Simulation summary

| crystal | space group | functional | spin magnetisation [T] |
|---|---|---|---|
| tetragonal ZrVO4 | I4_1/a | r²SCAN with spin–orbit coupling | 0.18 |
| orthorhombic Mn6FeCo5 | Immm | r²SCAN with spin–orbit coupling | 1.89 |